[GGA-PBEsol] HfNF (F-43m), -3.6% uniaxial strain parallel to [111] (remark: doubtful): applied uniaxial stress (σ > 0 for tension) = -5.584 GPa
[GGA-PBE] TiTa8AlC6 (P-6m2), -1% uniaxial strain along [11-20]: applied uniaxial stress (σ > 0 for tension) = -3.333 GPa
[PBE+D3(BJ)] Sr2CuO2Br2 (I4/mmm), +0.75% uniaxial strain parallel to [001] (remark: doubtful): applied uniaxial stress (σ > 0 for tension) = 0.055 GPa
[GGA-PBEsol] ordered Sc0.75In0.25N (R-3m), -4.5% strain along the [0001] axis, no transverse cell relaxation: applied uniaxial stress (σ > 0 for tension) = -18.86 GPa
[GGA-PBEsol] NiCu3Al4 (Pmmm), +2.4% uniaxial strain along [100]: applied uniaxial stress (σ > 0 for tension) = 1.139 GPa
[GGA-PBEsol] In2GaSb3 (Imm2), +3.6% uniaxial strain along [100], other dimensions held: applied uniaxial stress (σ > 0 for tension) = 2.576 GPa
[GGA-PBEsol] CsSnI2Br perovskite (P4/mmm), +2% uniaxial strain parallel to [100]: applied uniaxial stress (σ > 0 for tension) = 0.813 GPa
[rev-vdW-DF2] ordered W0.25Mo0.75Te2 (Imm2), +3.6% strain along the [001] axis, no transverse cell relaxation: applied uniaxial stress (σ > 0 for tension) = 4.066 GPa
[PBE+D3(BJ)] CuGaBr4 (C2/m), -0.5% uniaxial strain parallel to [010] (remark: doubtful): applied uniaxial stress (σ > 0 for tension) = -0.325 GPa
[SevenNet-0 (machine-learned potential)] Au4N3Br2Cl (C2), +3% strain along the [100] axis, no transverse cell relaxation: applied uniaxial stress (σ > 0 for tension) = 0.905 GPa
[GFN1-xTB (tight binding)] ordered In0.4Ga0.4Al0.2As (Cm), +1.5% strain along the [001] axis, no transverse cell relaxation: applied uniaxial stress (σ > 0 for tension) = 1.155 GPa
[r²SCAN] CuAl5 (P-3m1), -4.5% uniaxial strain parallel to [0001]: applied uniaxial stress (σ > 0 for tension) = -3.094 GPa
[GGA-PBEsol] ordered In0.4Ga0.6N (C2), -3% strain along the [010] axis, no transverse cell relaxation (remark: doubtful): applied uniaxial stress (σ > 0 for tension) = -7.092 GPa
[GGA-PBEsol] FeCoO2 (P3m1), +1.5% strain along the [0001] axis, no transverse cell relaxation (remark: doubtful): applied uniaxial stress (σ > 0 for tension) = 3.031 GPa
[r²SCAN] Sr2TiFeO6 (Fm-3m), +1.5% uniaxial strain along [110]: applied uniaxial stress (σ > 0 for tension) = -0.877 GPa
[SevenNet-0 (machine-learned potential)] Fe4Co3Ni (Cmmm), -0.75% uniaxial strain parallel to [010] (remark: doubtful: it relaxed to a cell whose proportions differ from the given one's by over 8%): applied uniaxial stress (σ > 0 for tension) = 0.151 GPa